DFT results

an unsupported 5-cation-layer (111) slab cleaved from ferroelectric o-Hf$_{0.5}$Zr$_{0.5}$O$_2$ (Pca21) (polar axis: c, ordering: alternate Hf/Zr planes, surface substitution: O → NH, count on each face: 2 per 45 Å² cell) was studied in r2SCAN+rVV10 (remark: not checked against measurements), where its mean bond length of O bound to 4 cations (at the polarization's negative face) equals 2.17 Å and its mean Bader charge of O bound to 4 cations (at the polarization's negative face) equals -1.34 e.
Within r2SCAN+rVV10, an m-ZrO$_2$ (111) slab in vacuum (P21/c, 5 cation layers) (each surface carrying 1 added HF per 49 Å²) (remark: not checked against measurements) is found to have a mean bond length of O bound to 4 cations (at the surface) of 2.21 Å, a mean Bader charge of O bound to 4 cations (at the surface) of -1.35 e, a mean bond length of OH bound to 2 cations (at the surface) of 2.15 Å and a mean Bader charge of OH bound to 2 cations (at the surface) of -0.67 e.
Within r2SCAN+rVV10, a free-standing (0001) film of 6 cation layers cut from layered hexagonal (P63/mmc) ZnO (indices in the a, b, c = 3.4, 3.4, 4.4 Å setting, adsorbate-free) (remark: not checked against measurements) is found to have a mean bond length of O bound to 4 cations (at the surface) of 2.04 Å and a mean Bader charge of O bound to 4 cations (at the surface) of -1.26 e.
a substrate-free alpha-Ga$_2$O$_3$ film (R$\bar{3}$c corundum) with (11$\bar{2}$0) orientation and 6 layers of cations (indices for (a, b, c) = (5.0, 5.0, 13.4) Å, 2 HF(ads) per 39 Å² on each side) was studied in r2SCAN+rVV10 (remark: not checked against measurements), where its mean bond length of O bound to 4 cations (at the surface) equals 2.02 Å, its mean Bader charge of O bound to 4 cations (at the surface) equals -1.31 e, its mean bond length of OH bound to 2 cations (at the surface) equals 1.90 Å, its mean Bader charge of OH bound to 2 cations (at the surface) equals -0.61 e, its mean bond length of OH bound to 3 cations (at the surface) equals 2.07 Å and its mean Bader charge of OH bound to 3 cations (at the surface) equals -0.63 e.
Within r2SCAN+rVV10, a free-standing (111) film of 5 cation layers cut from monoclinic (P21/c) HfO2 (with 1 HF taken up on each face per 49 Å² cell) (remark: not checked against measurements) is found to have a mean bond length of O bound to 4 cations (at the surface) of 2.19 Å, a mean Bader charge of O bound to 4 cations (at the surface) of -1.34 e, a mean bond length of OH bound to 2 cations (at the surface) of 2.12 Å and a mean Bader charge of OH bound to 2 cations (at the surface) of -0.65 e.
a free-standing rock-salt (Fm-3m) MgO(210) slab with 26 cation layers (before adsorption) was studied in r2SCAN+rVV10 (remark: not checked against measurements), where its mean bond length of O bound to 4 cations (at the surface) equals 2.06 Å, its mean Bader charge of O bound to 4 cations (at the surface) equals -1.66 e, its mean bond length of O bound to 5 cations (at the surface) equals 2.04 Å and its mean Bader charge of O bound to 5 cations (at the surface) equals -1.66 e.